Formula	Space group	Case	Method	Remark	Result	expt.
K₂LiScBr₆	I4/m	-	HSE06	-	formation energy -1.92 eV per atom	-
MgZrAu	P6̄2m	-	HSE06	without LO-TO splitting	highest zone-center phonon 314 cm⁻¹	-
TaW3Se7Te	P3m1	-	LDA	doubtful: it includes the strain energy of another functional's geometry	formation energy -0.57 eV per atom	-
MgV₂O₂F₈	C2/m	(001) plane strained biaxially by +2%	CAM-B3LYP	-	calculated smallest direct gap 8.856 eV	-
Li₅HF₄	R3̄m	+4.5% equibiaxial strain in (0001), other strain components zero	mBJ	-	calculated smallest direct gap 9.035 eV	-
SnGe3Te4	Pmmm	at 1 GPa	r2SCAN	-	calculated band gap 0.00 eV	-
VSnSe₂Te₂	P2/m	-	rVV10	not the ground state	magnetic moment 0.15 μB per atom	-
BaLa₂O₄	Cmcm	-0.75% uniaxial strain parallel to [100]	r2SCAN	-	energy relative to the unstrained cell 0.599 meV/atom; uniaxial stress, positive in tension -1.226 GPa	-
Sc₅Ag₄Cd	P4/mmm	lattice parameters set to Sc₅Ag₄In values	MS2	-	calculated band gap 0.00 eV	-
ZnBeSeTe	P3m1	-	DD-r2SCANH	-	calculated band gap 2.34 eV	-
FePb₄	P4/mcc	-	LDA	doubtful	density of states within about 0.4 eV of the Fermi level 0.725 states/eV per atom	-
URhIn	P6̄2m	-	PBEsol	-	magnetic moment 0.62 μB per atom	-
AgAu₂InSn₂	P4̄m2	-	HSE06	doubtful: it includes the strain energy of another functional's geometry	formation energy -0.13 eV per atom	-
Sc₅Ag₄Sn	P4/mmm	lattice parameters set to Sc₅Ag₄Al values	PBEsol	doubtful: the average over energy may be far from the value at the Fermi level itself, and can even change the other way	density of states within about 0.2 eV of the Fermi level 0.890 states/eV per atom	-
Rb₂HfClBr₅	I4mm	-	PBEsol	-	volume 32.5 Å³ per atom	-
Mn₄GaPb₃	R3	-	PBEsol+DMFT	-	largest lasting moment of a d shell in the paramagnet 3.720 μB; largest instantaneous moment of a d shell 3.821 μB	-
Ba₄AsS₃	Pm3̄m	-	PBEsol	-	Poisson's ratio (Hill average) 0.291; longitudinal speed of sound in a polycrystal 3.932 km/s; transverse speed of sound in a polycrystal 2.134 km/s; elastic Debye temperature 221.9 K	-
PdNiIn₂Bi	P3m1	-	HSE12s	-	calculated band gap 0.00 eV	-
Na2TaVS4	P-6	-	MACE-MPA-0 (machine-learned potential)	-	transverse speed of sound in a polycrystal 2.935 km/s; elastic Debye temperature 371.4 K	-
Ga₇P₄As₃	R3m	lattice parameters set to In₇P₄As₃ values	r2SCAN	-	mean distance to the nearest neighbour 2.566 Å; mean distance from the Ga site to its 4 nearest neighbours 2.595 Å	-
SnO	Pca21	+3% uniaxial strain along [100]	HSE06	-	calculated smallest direct gap 2.440 eV; hole mass (harmonic mean over directions) 0.763 m_e; median energy of the optical transitions 5.036 eV	unstrained SnO (P4/nmm): smallest direct gap 2.27 eV
CrWB₈	Pmn2₁	pressure: 8 GPa	HSE06	-	density of states within about 0.4 eV of the Fermi level 0.073 states/eV per atom	-
SnSi5N8	I-4	-	DD-RSH-CAM	-	calculated band gap 5.37 eV	-
In₄Cd₃	R3̄m	pressure: 3 GPa	PET-OMAD-S (machine-learned potential)	-	volume 22.7 Å³ per atom	-
C18H8N4O2	C2/m	-1% uniaxial strain along [100]	r2SCAN+D3(BJ)-ATM	-	energy relative to the unstrained cell 0.032 meV/atom; uniaxial stress, positive in tension -0.103 GPa	-
murdochite-type Mg₆MnO₈	-	-0.5% uniaxial strain parallel to [001]	PET-OMat-S (machine-learned potential)	-	volume 10.1 Å³ per atom	-
CaHfCl6	R-3	-	PBEsol	-	calculated smallest direct gap 4.109 eV	-
Hg₃SnSeTe₃	R3m	-	MACE-MPA-0 (machine-learned potential)	-	lowest optical phonon at the zone centre (negative if imaginary) -31.68 cm⁻¹	-
GaB3N4	Imm2	-	GFN1-xTB (tight binding)	doubtful: it relaxed to a cell whose proportions differ from the given one's by over 8%	volume 11.7 Å³ per atom	-
Ag₄Co	Ibam	+0.75% uniaxial strain parallel to [100]	EAM (force field)	-	volume 16.7 Å³ per atom	-
Co₄Pd₄PtCu₄	I4/m	-	PBEsol	-	density of states within about 0.4 eV of the Fermi level 1.011 states/eV per atom; spin polarisation near the Fermi level -62.80 %; largest spin moment on one atom 1.833 μB	-
TiMoCo	P3m1	-	optB88-vdW+SOC	-	calculated band gap 0.00 eV	-